DFT results

Compound, System, Method, Bond length from Ce to the phenolic O of the ligand [angstrom], Cerium–ring nitrogen bond length [angstrom], Shortest Ce–O(aqua) bond length [angstrom], Ce–H2O bond length (max) [angstrom]
aqueous species Ce(C9H6NO)(H2O)6²⁺, "square antiprismatic, doublet, ligand bound by 1 phenolic O and 1 ring N; ligand, in any protonation state: 8-hydroxyquinolinate", B3LYP-D4/C-PCM with no outer waters, 2.320, 2.676, 2.588, 2.640